* Ag2GeHgS4 [Pc, No. 7], Al replacing Ge (Al_Ge), growth conditions most conducive to defect formation: r²SCAN with HSE06 band edges charge-state +1 formation energy (EF at the VB maximum) 1.22 eV, charge-state 0 formation energy (EF at the VB maximum) 1.13 eV, charge-state -1 formation energy (EF at the VB maximum) 1.19 eV
* HfMgZn4 [P6/mmm, No. 191], (10-10) facet, 2 Zn termination above MgHf: DFT (r2SCAN) surface energy 1.74 J/m²
* ScPSe3S [P-1], S vacancy: r²SCAN+rVV10 with HSE06 band edges (remark: further charges may be stable) trap level Et − Ev (2+/0) 0.30 eV, trap depth Ec − Et (2+/0) 1.70 eV
* hafnium oxide, As hopping between interstitial positions, monoclinic, -1 charge state: RPA+ on r²SCAN's orbitals (remark: this method missed its lab check) ΔEm for migration in the (1 0 0) plane 1.93 eV